Calculated properties

Compound	Space group	System	Method	Remark	Result
BiCuMgS3	P2_1/m	(001) surface plane, S-terminated, with S and Mg beneath	r²SCAN	-	tensile surface stress averaged over directions 0.9 N/m
CoGa4	Im-3m	(100) surface plane, terminated by a half-occupied layer of Ga, with Co beneath	r²SCAN	-	work function 3.49 eV
YBO2Se	Cmc2_1	Se-site vacancy, in the growth environment that most promotes this defect	r²SCAN with HSE06 band edges	further charges may be stable	formation energy with Fermi level at valence band top (charge +2) 0.16 eV; formation energy with Fermi level at valence band top (charge +1) 1.70 eV; formation energy with Fermi level at valence band top (charge 0) 4.17 eV
BaNb7O9	P4/mmm	(001) surface plane, BaO-terminated, with 2 O beneath	r²SCAN	-	work function 1.13 eV
PdSiS3	C2/m	(20-1) surface plane, S-terminated, with Pd beneath, from the bulk band edges	r²SCAN+rVV10	-	electron affinity 4.77 eV
α-GaF3	-	Mg substituting for Ga	r²SCAN with HSE06 band edges	further charges may be stable	emission width at 300 K (electron capture at charge 0) 0.88 eV
Si	-	complex formed by Na in an interstitial position and substitutional Au	HSE06	-	net spin moment (charge -1) 1 μB; net spin moment (charge -2) 0 μB
ScPdSi	Pnma	(001) surface, ending in Pd over Si	r²SCAN	-	outer atoms move out from slab middle (Pd) -0.18 Å
Ca3Al2Si3O12	Ia-3d	F substituting for O	HSE06	-	transition level above valence band (+1/-1) 5.57 eV; transition level below conduction band (+1/-1) 1.50 eV
Y5Ge3	P6_3/mcm	(0001) surface plane, terminated by 2 Y, with Y3Ge3 beneath and, on the other side, Y3Ge3-terminated, with 2 Y beneath	r²SCAN	-	mean surface energy 1.20 J/m²; mean tensile surface stress averaged over directions 0.4 N/m
Al4SiO8	C2/m	antisite Si on the Al sublattice, 4i site at (0.46, 0, 0.28), under the growth conditions most favorable for the defect	r²SCAN with HSE06 band edges	-	formation energy with Fermi level at valence band top (charge +1) -3.41 eV; formation energy with Fermi level at valence band top (charge -1) 7.22 eV
Sr2TaN3	C2/c	antisite Sr on the Ta sublattice	HSE06	-	transition level above valence band (+3/+2) 1.09 eV; transition level below conduction band (+3/+2) 2.42 eV; transition level above valence band (0/-3) 2.42 eV; transition level below conduction band (0/-3) 1.09 eV
Ir2Al9	P2_1/c	(010) surface plane, Al-terminated, with Al beneath	r²SCAN	-	work function 4.39 eV
LaI2Br	Cmcm	-	r²SCAN+rVV10	-	volume 37.0 Å³/atom
YPS	Pnma	neutral S-site vacancy, 4c site (0.49, 0.25, 0.69), under S-rich conditions	r²SCAN	-	unrelaxed formation energy 4.12 eV; change of net moment 0.0 μB
AgInTeSe	Cc	(11-1) surface plane, Se-terminated, with In beneath, from the bulk band edges	HSE06	-	ionization energy 5.73 eV
wolframite-type ScTaO4	P2/c	F on O's site, site 4g at 0.24 0.12 0.59	HSE06	-	transition level above valence band (+1/0) 4.96 eV; transition level below conduction band (+1/0) 0.86 eV; transition level above valence band (0/-1) 5.00 eV; transition level below conduction band (0/-1) 0.82 eV
monoclinic Ga2O3	-	complex formed by In substituting for Ga and Hf substituting for Ga	PBE0	-	binding energy (positive if they attract) (Hf_Ga(+1) + In_Ga(0) → Hf_Ga–In_Ga(+1)) 0.00 eV
Y2MgGe2	P4/mbm	(100) surface plane, Mg-terminated, with Ge beneath and, on the other side, Ge-terminated, with Y beneath	r²SCAN	-	mean surface energy 1.26 J/m²; mean tensile surface stress averaged over directions 0.7 N/m
CsReO4	Pnma	(011) surface plane, terminated by a half-occupied layer of O, with Re, a half-occupied layer of O and O beneath	r²SCAN	-	surface energy 0.20 J/m2
MgH4C4O6	C2/c	(110) surface, ending in H over O, from the bulk band edges	r²SCAN	-	electron affinity 2.60 eV
Y3CuGeS7	P63	(10-10) surface, ending in S over S and Y	r²SCAN	-	tensile surface stress averaged over directions 1.0 N/m
tetragonal BaNi2As2	I4/mmm	(103) surface, ending in Ni over As	r²SCAN	-	tensile surface stress averaged over directions 0.1 N/m
Ag2ThI8	C2/m	-	r²SCAN+rVV10	-	volume 42.7 Å³/atom
alpha-NdB3O6	-	O-site vacancy, Wyckoff site 8f, x = 0.11, y = 0.11, z = 0.71, optimal growth conditions for forming this defect	r²SCAN with HSE06 band edges	-	formation energy with Fermi level at valence band top (charge +2) -5.58 eV; formation energy with Fermi level at valence band top (charge +1) -1.17 eV; formation energy with Fermi level at valence band top (charge 0) 1.92 eV; formation energy with Fermi level at valence band top (charge -1) 8.04 eV; formation energy with Fermi level at valence band top (charge -2) 14.31 eV
BaIrIn4	Pmma	(101) surface plane, Ba-terminated, with In beneath	r²SCAN	-	work function 2.99 eV
Y3ZrZn4	P4/mmm	(201) surface plane, terminated by a half-occupied layer of Y, with Zn, Y, Zn and Zr beneath	r²SCAN	-	work function 3.43 eV
CaLa2O4	Pnma	(100) surface plane, terminated by a half-occupied layer of Ca, with O beneath, from the bulk band edges	HSE06	-	ionization energy 4.79 eV
SrNi2Sb2	I4/mmm	(103) surface plane, Ni-terminated, with Sb beneath	r²SCAN	-	tensile surface stress averaged over directions 0.6 N/m
Ag2CdSiTe4	I-42m	Li substituting for Cd, in the growth environment that most promotes this defect	r²SCAN+rVV10 with HSE06 band edges	-	formation energy with Fermi level in mid gap 0.02 eV
Nb2RhAl3	P6_3/mmc	(10-10) surface plane, Nb2Al-terminated, with 2 Al beneath	r²SCAN	-	work function 3.93 eV
BaSr2Al2	Cmc2_1	-	r²SCAN+rVV10	-	calculated band gap 0.00 eV